[r2SCAN+rVV10] layered h-Al0.67Sc0.33N (constrained flat) doped with 8.33 cat.% Ca and with O on 8.33% of the anion sites, stress-free, one quasi-random Al28Sc16Ca4N44O4 cell: mean Bader charge of Al = 2.50 e, mean Bader charge of Sc = 1.89 e, mean Bader charge of Ca = 1.43 e, mean Bader charge of N = -2.27 e, mean Bader charge of O = -1.56 e